According to DFT-r2SCAN, FeCoO<sub>4</sub> in Imm2, orthorhombic has a density of states within about 0.4 eV of the Fermi energy of 0.335 states/eV per atom, a spin polarization ratio near the Fermi energy of -53.11 % and a highest spin moment of any atom of 1.707 μ_B.
According to DFT-HSE06, Rh<sub>2</sub>Pt<sub>7</sub> in Fmmm, orthorhombic has a formation enthalpy of 0.0 eV atom⁻¹.
According to DFT-r2SCAN, K3BiAs6Se12 in P-3 (+2% uniaxial strain along [1-100], other dimensions held) has an energy relative to the unstrained structure of 1.202 meV atom⁻¹ and a uniaxial stress (tension positive) of 0.689 GPa.
According to AM05, Mo (-1.2% uniaxial strain along [001]) has a density of states within about 0.2 eV of the Fermi energy of 0.614 states/eV per atom, a Fermi velocity averaged over the Fermi surface of 8.084 10⁵ m/s, an energy relative to the unstrained structure of 3.302 meV atom⁻¹ and a uniaxial stress (tension positive) of -5.401 GPa.
At the GW (G0W0@PBE) level, MgCd<sub>4</sub>Zn<sub>3</sub>Se<sub>8</sub> in P3m1, trigonal shows a theoretical energy band gap of 1.5 eV.
At the DFT-PBEsol level, LiCe<sub>2</sub>OsO<sub>6</sub> in P2<sub>1</sub>/c, monoclinic shows a highest spin moment of any atom of 0.784 μ_B.
According to HSE06+D3, C<sub>6</sub>H<sub>4</sub>ClNO<sub>2</sub> in P-1, triclinic (at 4.5 GPa) has a theoretical energy band gap of 4.2 eV.
At the PET-MAD-S 1.6 (machine-learned potential) level, Sc<sub>7</sub>Ge<sub>2</sub>Te<sub>2</sub> in Imm2, orthorhombic shows a V/N of 22 A^3/atom.